Vanadium substituting for Zr in baddeleyite (ZrO2) (charge +2, spin 1/2, about C1 symmetry, nucleus: Zr with 7 O at 2.01 to 2.32 Å, 2.15 Å from the atom with the most spin) was studied in PBEsol on HSE06 geometries (remark: hardly checked against measurements for such a metal; a lower, rearranged state exists; the isotropic part is numerically unsure by about 3 MHz; the isotropic part lacks core polarization), where its a_iso(⁹¹Zr) equals 8.82 MHz.
Within hybrid DFT (HSE06), the La_{Hf}–Sc_{Hf} complex in ordered Hf0.5Zr0.5O2 (space group Pc) (polar orthorhombic phase, Hf and Zr in alternate (001) planes, charge -1, spin 1/2, about C1 symmetry, nucleus: Zr with 7 O at 2.02 to 2.29 Å, 2.09 Å from the atom with the most spin) (remark: this charge is never the stable one; the isotropic part is numerically unsure by about 3 MHz; the isotropic part lacks core polarization) is found to have an a_iso(⁹¹Zr) of 15.2 MHz.